Computed values

r²SCAN gives SrAg3Ga2 (C2/m) a mean atomic volume of 21.4 Å3/atom.

MACE-MPA-0 (machine-learned potential) gives CrFe4Al6 (Immm) a mean atomic volume of 13.2 Å3/atom.

HSE06 predicts that the neutral oxygen interstitial (O_i) in W2P3 (C2/m) (calculated in a cell of 30 atoms) has a density of states within about 0.4 eV of the Fermi energy of 0.272 states/eV per atom.

PBEsol gives Ca2Pd2SnGe3 (Cm) a mean atomic volume of 19.7 Å3/atom.

HISS predicts that the (110) facet of Mg2V2O7 (C2/m) (5.0 Å thick) has an E_vac − E_CBM of 4.00 eV.

r²SCAN gives a neutral scandium vacancy (VSc) (next to 2 Pt) in Sc2IrPtIn4 (Amm2) (calculated in a cell of 24 atoms) a density of states within about 0.4 eV of the Fermi energy of 0.455 states/eV per atom.

PBEsol gives Mn2Pd9Al (P4/mmm) a lattice parameter a of 3.860 Å and a lattice parameter c of 11.49 Å.

r²SCAN predicts that the (010) surface of Mg2Y3Au3Zn (Amm2) (19.5 Å film) has a work function Φ of 3.39 eV.